rutile TiO2, complex formed by a F atom occupying an O lattice site and a Mg atom occupying a Ti lattice site (F_O–Mg_Ti), charge 0, spin 1/2, about C1 symmetry, nucleus: Ti with 6 O at 1.85 to 2.11 Å, 2.11 Å from the atom with the most spin by r2SCAN on HSE06 geometries (remark: this charge is never the stable one; in a test radical the isotropic part was over 25% off the all-electron value) -> isotropic ⁴⁷Ti hyperfine coupling a 4.30 MHz, axial ⁴⁷Ti hyperfine coupling b (A∥ = a + 2b) -0.24 MHz
beta-Ga2O3 (C2/m), Be on Ga's site next to Ti on Ga's site, charge +1, spin 1/2, on the Ga site with 4 O at a mean 1.84 Å and the Ga site with 6 O at a mean 2.00 Å, about Cs symmetry, nucleus: Ti with 6 O at 1.87 to 2.10 Å, part of the defect, 3.51 Å from the atom with the most spin by DD-PBE0 on HSE06 geometries (remark: transition-metal guests' couplings missed their lab check) -> isotropic ⁴⁷Ti hyperfine coupling a 0.05 MHz, axial ⁴⁷Ti hyperfine coupling b (A∥ = a + 2b) -0.10 MHz
ferroelectric orthorhombic HfO2, complex formed by a C atom occupying an O lattice site and a Ti atom occupying a Hf lattice site (C_O–Ti_Hf), charge +1, spin 1/2, on the O site with 3 Hf at a mean 2.10 Å, about C1 symmetry, nucleus: Ti with 6 O at 1.92 to 2.20 Å and 1 C at 1.94 Å, part of the defect, 1.94 Å from the atom with the most spin by DD-PBE0 on HSE06 geometries (remark: transition-metal guests' couplings missed their lab check; this charge is never the stable one; much of the isotropic part may be the PAW potential's error; the electron may be partly the host's own; the orbital term is left out, and may be large) -> isotropic ⁴⁷Ti hyperfine coupling a 5.36 MHz
monoclinic ZrO2, complex formed by a La atom occupying a Zr lattice site and a Ti atom occupying a Zr lattice site (La_Zr–Ti_Zr), charge 0, spin 1/2, about C1 symmetry, nucleus: Ti with 6 O at 1.85 to 2.14 Å, part of the defect, 2.89 Å from the atom with the most spin by PBEsol on HSE06 geometries (remark: transition-metal guests' couplings missed their lab check; a lower, rearranged state exists) -> isotropic ⁴⁷Ti hyperfine coupling a 1.43 MHz, axial ⁴⁷Ti hyperfine coupling b (A∥ = a + 2b) -0.22 MHz